First-principles data

Ca4MgCdP2As2 (Cm), +1% biaxial strain in the (001) plane, other dimensions held | HSE | calculated E_gap 2.0 eV
monoclinic ZrS2O8 (C2/m), lattice fixed to that of PtS2O8 | r2SCAN+rVV10 | 50th-percentile optical transition energy 11.32 eV
hexagonal Ge2Bi2Te5, biaxially strained by -2.4% in the (0001) plane | r²SCAN | calculated lowest direct band-gap energy E_dir 0.770 eV
trigonal Bi2SiN2O2 (P-3m1) | MACE-MPA-0 (machine-learned potential) (remark: without LO-TO splitting) | highest phonon wavenumber at q = 0 (without LO–TO splitting) 1087 cm⁻¹